Calculated properties

a layer of adsorbed CO on the Si-terminated IrSi(011) slab (axes labelled so that b < a < c) (1.57 nm² surface supercell) was studied in r²SCAN+rVV10//rev-vdW-DF2 (remark: not checked against measurements; the surface itself rearranges; a forced packing, past saturation), where its mean adsorption energy per adsorbate (negative if bound) (14.0 per nm²) equals -0.77 eV. Within r²SCAN, a Ga atom (bonded to 4 O; 3.78 Å from the defect) at interstitial H (charge +1; as a hydroxyl; nearest metals In at 2.7 Å, Ga at 2.7 Å, In at 2.7 Å, Ga at 2.8 Å and In at 2.9 Å) in amorphous InGaO_x (In/Ga = 1/1) (remark: such values missed their lab check; a learned potential made the glass; includes a lasting rearrangement of the glass) is found to have a quadrupole coupling C_Q of ⁷¹Ga of 8.0 MHz and a field-gradient asymmetry η of 0.15. An In atom (bonded to 5 O; 2.62 Å from the defect) at interstitial H (charge +1; as a hydroxyl; nearest metals In at 2.6 Å, In at 2.6 Å, Ga at 2.8 Å, Zn at 3.1 Å and In at 3.1 Å) in InGaZnO4 in a low-density amorphous state at 5.53 g/cm³ was studied in r²SCAN (remark: such values missed their lab check, which had only other elements; a learned potential made the glass; includes a lasting rearrangement of the glass), where its quadrupole coupling C_Q of ¹¹⁵In equals 286 MHz and its field-gradient asymmetry η equals 0.43. Within transition-state theory on rev-vdW-DF2//r²SCAN+rVV10, the reaction Mo(C6H6)2 → C12H11Mo* + H* (by C-H scission) at a full inhibitor layer of (dimethylamino)trimethylsilane (bound by SiMe3(NMe2) → SiC5H14N* + ½ H2; 2.0 per nm²) on bare Mo(110) (1.54 nm² cell, gas at 10 Pa) (remark: not checked against measurements; an unconfirmed saddle; the inhibitors move aside, over an unknown barrier; with estimated vibrations) is found to have a Arrhenius activation energy of the reaction from the adsorbed state (250 °C) of 0.83 eV, a log10 of the rate constant of the reaction from the adsorbed state in s⁻¹ (250 °C) of 3.7 and a log10 of the reverse rate constant in s⁻¹ (250 °C) of 2.5. Within optB88-vdW//rev-vdW-DF2, the reaction Ir(cod)(Cp)* → Ir(cod)* + (Cp)* on Ir(211) (cod: 1,5-cyclooctadiene) (remark: this method puts whole depositions too far uphill) is found to have a reaction energy (each species adsorbed separately) of -3.51 eV. gaseous TiCl(OMe)2 (name: chlorodimethoxotitanium) was studied in r²SCAN-D4//ωB97X-D3(BJ) (remark: not checked against measurements), where its vertical ionization energy equals 7.31 eV, its adiabatic ionization energy equals 7.09 eV and its vertical electron affinity equals 0.25 eV. the reaction Ti(CH3)(Cp)* → Ti(Cp)* + CH3* on Si-terminated C54-TiSi2(111) was studied in r²SCAN+rVV10//rev-vdW-DF2 (remark: this method puts whole depositions too far uphill), where its reaction energy (each species adsorbed separately) equals -1.21 eV. The F–vacancy complex (F_i–v_Ge) in zinc-blende Si0.5Ge0.5 (ordered alloy, ground-state structure in each charge state) was studied in r²SCAN (remark: the spin is unsure; not checked against measurements), where its relaxation volume (charge -1, Fermi level at the valence band top) equals -2.1 Å³, its relaxation volume (charge -1, Fermi level at the conduction band bottom) equals 0.7 Å³, its slope of the formation energy with tensile biaxial strain in the (001) plane (charge -1, Fermi level at the valence band top, minimum over orientations) equals 10 meV/%, its slope of the formation energy with tensile biaxial strain in the (001) plane (charge -1, Fermi level at the valence band top, maximum over orientations) equals 16 meV/%, its slope of the formation energy with tensile strain under uniaxial stress along [110] (charge -1, Fermi level at the valence band top, minimum over orientations) equals -30 meV/% and its slope of the formation energy with tensile strain under uniaxial stress along [110] (charge -1, Fermi level at the valence band top, maximum over orientations) equals 42 meV/%. an isolated pair of neutral F and Na atoms (lowest electronic state found, relative to the separate atoms) was studied in scalar-relativistic Hartree-Fock (remark: not checked against measurements), where its interaction energy (1.4 Å apart) equals 1.354 eV and its interaction energy (1.5 Å apart) equals -0.670 eV. Within rev-vdW-DF2//r²SCAN+rVV10, the etch step *ReCl + *Cl → ReCl2(g) (the Re is an adatom, and takes Cl from the terrace) on Re(0001) at a terrace loading of 1.0 Cl/nm² (surface unit cell of 1.05 nm²) (remark: not checked against measurements; a higher saddle may lie on the way; the open-shell product is less sure) is found to have an overall barrier (largest rise from any state to a later one, desorption included) of 6.35 eV. Within B3LYP-D4/C-PCM, the third transition state in the aqueous cleavage of the Si-N bond of Si(CH2SiH3)(OH)2-NHSiH3 (a cluster model of SiCN) by F⁻ (3 further explicit waters, etchant at 1 mol/L, associative path; at this point: Si-N breaks and H transfer) is found to have a Si-N distance (bond to the leaving group) of 2.322 Å and a magnitude of the imaginary frequency of 302 cm-1. Within GGA-PBEsol, Ir_5/β-Mo2N(001) (bare surface) (lowest-energy isomer identified, without surface reaction) (remark: the same calculation in r2SCAN+rVV10 missed its lab check; rests on an intact structure that is metastable against reacting with the surface) is found to have a binding energy per atom against isolated adatoms (positive if bound) of 0.21 eV, an energy to detach one atom as an isolated adatom of 0.47 eV, an energy per atom relative to the bulk metal of 0.95 eV, a binding energy per atom against free atoms (positive if bound) of 7.42 eV and an energy to split into adsorbed clusters of 3 and 2 atoms of 1.68 eV. Within r²SCAN+rVV10, a free-standing (001) slab of monoclinic (P21/c) Hf0.5Zr0.5O2 with 12 cation layers (Hf and Zr alternating from plane to plane, clean and uncapped) (remark: not checked against measurements) is found to have a mean bond length in cation layer 1 (counted from the face with the higher vacuum level) of 2.062 Å, a mean bond length in cation layer 2 (counted from the face with the higher vacuum level) of 2.125 Å, a mean bond length in cation layer 3 (counted from the face with the higher vacuum level) of 2.131 Å, a mean bond length in cation layer 4 (counted from the face with the higher vacuum level) of 2.133 Å, a mean bond length in cation layer 5 (counted from the face with the higher vacuum level) of 2.134 Å and a mean bond length in cation layer 6 (counted from the face with the higher vacuum level) of 2.134 Å. Within r²SCAN, sulfur as an impurity at the asymmetrical 52.2° (3 -4 0)//(2 -11 10) boundary (Σ = 75) in NiAl with the CsCl structure (most stable arrangement found, 3.25 solute atoms per nm²) (remark: the solute changed the boundary's structure) is found to have a shortest S-Ni distance of 2.18 Å and a mean Voronoi volume of the S solute atoms of 14.4 Å³. Within r²SCAN + Boltzmann transport with a constant relaxation time, Lu2Ir3Si5 [#72] (at the r2SCAN equilibrium geometry, lattice constants ordered c < a < b) (remark: this method missed its lab check on Hall coefficients for a constant mean free path) is found to have an ordinary weak-field Hall coefficient at 295 K (negative if electron-like) (field along a) of 9.19 ×10⁻¹⁰ m³/C, an ordinary weak-field Hall coefficient at 295 K (negative if electron-like) (field along b) of -1.84 ×10⁻¹⁰ m³/C, an ordinary weak-field Hall coefficient at 295 K (negative if electron-like) (field along c) of 6.18 ×10⁻¹⁰ m³/C and an ordinary weak-field Hall coefficient at 295 K (negative if electron-like) (averaged over directions) of 4.51 ×10⁻¹⁰ m³/C. Within r²SCAN+rVV10, the reaction Ga(hfac)3* → Ga vacancy + Ga(hfac)3(g) at a top Ga atom (originally bonded to 5 F) on non-crystalline GaF3 (surface unit cell of 1.39 nm²) (remark: not checked against measurements; a state may be metastable; crowded by its periodic images; one site of one small amorphous model) is found to have a desorption energy of the etch product of 1.77 eV. NdGaO3 perovskite (SG Pnma, σij = 0, pseudocubic a ≤ b ≤ c) was studied in DFT-LDA (remark: not checked against measurements), where its mean bond angle at the anions that join octahedra equals 153.3 degrees and its largest deviation of a cell angle from 90° equals 1.1 degrees. a free-standing fluorite (Fm-3m) CeO2(110) slab with 7 cation layers (bare surfaces) was studied in r²SCAN+rVV10 (remark: not checked against measurements), where its surface stress along the cell's 5.43 Å edge (positive if tensile) equals -0.50 N/m, its surface stress perpendicular to the cell's 5.43 Å edge (positive if tensile) equals 3.64 N/m and its magnitude of the shear surface stress along the cell's 5.43 Å edge equals 0.01 N/m. the reaction Ti(N(CH3)2)2Cl* + AlH(CH3)2Cl* → Ti(N(CH3)2)2(CH3)Cl* + AlH(CH3)Cl* on Al-terminated γ-TiAl(110) was studied in RPBE//rev-vdW-DF2 (remark: this method puts whole depositions too far uphill; a bond is so stretched that an adsorbate may be little more than its pieces), where its reaction energy (each species adsorbed separately) equals 0.10 eV. The reaction Al-O + NH3 → Al-NH2 + H-O of one molecule with one Al-O bond in amorphous Al2O3 (at one 1.88 Å bond picked for a low transition state, with the attacked Al bonded to 5 O, and the leaving O to 3 Al at angles of 94° and 131° to the bond, with the molecule beside it, before it reacts) was studied in r²SCAN+rVV10 (remark: a learned potential made the glass; other bonds change too), where its distance from the attacked Al to the leaving O equals 1.91 Å, its distance from the attacked Al to the molecule's N equals 3.15 Å, its distance from the molecule's N to the transferred H equals 1.03 Å and its distance from the leaving O to the transferred H equals 1.99 Å. gaseous AlH(PH3)⁺ (doublet, cation of: hydrido(phosphine)aluminium) was studied in ωB97X-D3(BJ), where its Hirshfeld charge on the Al atom equals 0.60 e, its Hirshfeld charge on the lone H on the central Al equals -0.09 e, its Hirshfeld charge on the phosphine ligand equals 0.49 e, its Hirshfeld spin population on the Al atom equals 0.78, its Hirshfeld spin population on the lone H on the central Al equals 0.11 and its Hirshfeld spin population on the phosphine ligand equals 0.11. Within scalar-relativistic ωB97M-V, the isolated neutral Rh–Tl diatomic system (state: lowest found, energy reference: free atoms) (remark: not checked against measurements; lacks spin-orbit coupling, which matters here) is found to have an interaction energy (1.8 Å apart) of 7.223 eV, an interaction energy (2 Å apart) of 1.337 eV, an interaction energy (2.2 Å apart) of -0.920 eV and an interaction energy (2.4 Å apart) of -1.815 eV. gaseous Ru(EtCp)(CO) (name: carbonyl(ethylcyclopentadienyl)ruthenium) was studied in ωB97M-V//ωB97X-D3(BJ), where its Ru 4d share of the orbital emptied by vertical ionization equals 52 %, its C 2p share of the orbital emptied by vertical ionization equals 41 %, its O 2p share of the orbital emptied by vertical ionization equals 4 % and its root-mean-square radius of the orbital emptied by vertical ionization equals 1.8 Å. Within scalar-relativistic r²SCAN, the isolated neutral Cs–Bi diatomic system (lowest-energy electronic state found) is found to have an energy of the next electron configuration found above the lowest (0.7 Å apart) of 0.25 eV, an energy of the next electron configuration found above the lowest (0.8 Å apart) of 0.01 eV, an energy of the next electron configuration found above the lowest (0.9 Å apart) of 0.31 eV, an energy of the next electron configuration found above the lowest (1 Å apart) of 0.63 eV, an energy of the next electron configuration found above the lowest (2.4 Å apart) of 0.73 eV and an energy of the next electron configuration found above the lowest (2.6 Å apart) of 0.02 eV.